## MgAl2Se4 (space group #166)
r²SCAN results
r2SCAN high-frequency relative permittivity: 5.12

## MnCrO4 (space group #7)
r2SCAN+U results
ΔE_f: -1.9 eV atom⁻¹

## Cs2SrBr2Cl2 (space group #139)
DD-r2SCANH with spin-orbit coupling results
theoretical electronic band gap: 7.6 eV

## Li2BeF4 (space group #227)
HSE06 results
theoretical electronic band gap: 11.6 eV